Calculations on Al4CoIr2 (R-3m) with optPBE-vdW yield a heat of formation of -0.8 eV per atom.
With GGA-PBEsol, we obtain for CaBa3 (P-6m2) a heat of formation of 0.0 eV per atom.
With vdW-DF, we obtain for TlKGeCl6 (F-43m) a heat of formation of -1.6 eV per atom.
Calculations on RuRhTa (P63/mmc) with r²SCAN yield a heat of formation of -0.4 eV per atom.
With HSE, we obtain for Pt6AuAs (Fm-3m) a heat of formation of 0.0 eV per atom.
With HSE, we obtain for Pt2Mn (Immm) (remark: not the ground state) a heat of formation of -0.5 eV per atom.
With r²SCAN, we obtain for Au6Nb3Ta (Amm2) a heat of formation of -0.1 eV per atom.
Calculations on Al5NP3As (Imm2) with GGA-PBEsol yield a heat of formation of -0.6 eV per atom.
Calculations on HfZr3Pt2N2 (P3m1) with vdW-DF-cx (remark: doubtful: it includes the strain energy of another functional's geometry) yield a heat of formation of -1.4 eV per atom.
Calculations on In2Cu2TeS3 (C2) with GGA-PBEsol yield a heat of formation of -0.4 eV per atom.
Calculations on RuMo2Nb3 (P4/mmm) with LDA (remark: doubtful: it includes the strain energy of another functional's geometry) yield a heat of formation of -0.2 eV per atom.
With MACE-MPA-0 (machine-learned potential), we obtain for PdY2Ge (Amm2) a heat of formation of -0.9 eV per atom.
With optPBE-vdW, we obtain for LuKO2 (P63/mmc) a heat of formation of -3.0 eV per atom.
With rVV10, we obtain for PbZr2AsTe2 (P-4m2) a heat of formation of -0.6 eV per atom.
Calculations on Al3AgLi2Te6 (P31m) with GGA-PBEsol yield a heat of formation of -0.5 eV per atom.
With OFR2, we obtain for Zr3LuN4 (Pm-3m) a heat of formation of -2.0 eV per atom.
With r²SCAN+rVV10, we obtain for SnFeCo2 (P4/mmm) (remark: doubtful: it includes the strain energy of another functional's geometry) a heat of formation of 0.0 eV per atom.
With rVV10, we obtain for Sb4SSe3Te2 (R3m) a heat of formation of -0.2 eV per atom.
With HSE, we obtain for TiOsP (P-62m) (remark: doubtful: it includes the strain energy of another functional's geometry) a heat of formation of -1.0 eV per atom.
With OFR2, we obtain for AgSn2 (Fm-3m) a heat of formation of 0.1 eV per atom.
Calculations on AlLu2Si2 (Immm) with GGA-PBEsol yield a heat of formation of -0.7 eV per atom.
With r²SCAN+rVV10, we obtain for Li2TaBiO6 (R3) a heat of formation of -2.2 eV per atom.
With GGA-PBEsol, we obtain for CaIrAu (Imma) a heat of formation of -0.5 eV per atom.
With LDA, we obtain for ScPtCu (Cmcm) (remark: doubtful: it includes the strain energy of another functional's geometry) a heat of formation of -0.8 eV per atom.
Calculations on AgKC2 (P4/mmm) with HSE yield a heat of formation of 0.3 eV per atom.
Calculations on Ir4As4Te3Se (R3) with GGA-PBEsol yield a heat of formation of -0.5 eV per atom.
Calculations on AgRu (P4/mmm) with LDA yield a heat of formation of 0.7 eV per atom.
Calculations on Au3W (Pmmm) with SG4 yield a heat of formation of 0.3 eV per atom.
Calculations on Ba3SrPt2I2 (Pm) with r²SCAN yield a heat of formation of -1.3 eV per atom.
Calculations on Rh3IrMo4 (I4/mmm) with r²SCAN yield a heat of formation of -0.2 eV per atom.
Calculations on NbHfAgO5 (C2/c) with r²SCAN yield a heat of formation of -2.6 eV per atom.
Calculations on Ag2HfMg (Fm-3m) with GGA-PBEsol yield a heat of formation of -0.1 eV per atom.